compound  space group  case  functional  remark  result
Ru2CuAg  Pmmm  on the lattice of Ru2IrAg  optB88-vdW  -  mean density of states in a window of roughly ±0.2 eV centred on EF 1.578 states/eV per atom; average Fermi velocity 2.461 10⁵ m/s
CuSiSn2Sr  I4mm, No. 107  -  HSE12s  -  mean density of states in a window of roughly ±0.2 eV centred on EF 0.211 states/eV per atom
AuPdSc2  Fm-3m, No. 225  -  HSE12s  -  mean density of states in a window of roughly ±0.2 eV centred on EF 0.537 states/eV per atom; average Fermi velocity 7.197 10⁵ m/s
K  Im-3m, No. 229  +2% (001) biaxial strain  r2SCAN+rVV10  -  mean density of states in a window of roughly ±0.2 eV centred on EF 0.705 states/eV per atom; average Fermi velocity 8.899 10⁵ m/s; energy relative to the unstrained structure 0.663 meV atom⁻¹; mean in-plane stress (negative in compression) 0.069 GPa
Mn2P  I4/mcm  +1.2% shear strain between [001] and [110]  DFT-PBEsol  -  mean density of states in a window of roughly ±0.2 eV centred on EF 1.195 states/eV per atom; energy relative to the unstrained structure 0.492 meV atom⁻¹; shearing stress (τ) 1.230 GPa
B2 CoSi  -  -  LAK  -  mean density of states in a window of roughly ±0.2 eV centred on EF 0.112 states/eV per atom; spin polarisation near the Fermi level 46.42 %; largest atomic spin magnetic moment 1.015 Bohr magnetons
HfZrCSi  Pmn21  -  DFT-r2SCAN  -  mean density of states in a window of roughly ±0.2 eV centred on EF 0.452 states/eV per atom
ordered Si0.5Ge0.5  R3, No. 146  external pressure of 7.5 GPa  BLYP  -  mean density of states in a window of roughly ±0.2 eV centred on EF 0.130 states/eV per atom
YAgCu  I4mm  -  DFT-PBEsol  -  mean density of states in a window of roughly ±0.2 eV centred on EF 0.422 states/eV per atom; average Fermi velocity 5.649 10⁵ m/s; VRH shear modulus G 31.56 GPa; modulus of elasticity (Hill average) 84.81 GPa; elastic modulus C11 109.4 GPa; elastic modulus C12 73.88 GPa
Al2MoRu3  P4/mmm, No. 123  -  HSE12s  -  mean density of states in a window of roughly ±0.2 eV centred on EF 0.372 states/eV per atom
Cl5FKPdRb2  Cm, No. 8  -  optB86b-vdW  doubtful: the average over energy may be far from the value at the Fermi level itself, and can even change the other way  mean density of states in a window of roughly ±0.2 eV centred on EF 0.517 states/eV per atom
MoN  P6_3/mmc, No. 194  +1% [0001] uniaxial strain, lateral dimensions fixed  r2SCAN+D3(BJ)  -  mean density of states in a window of roughly ±0.2 eV centred on EF 0.351 states/eV per atom; energy relative to the unstrained structure 2.371 meV atom⁻¹; longitudinal stress in uniaxial tension (+) or compression (−) 7.633 GPa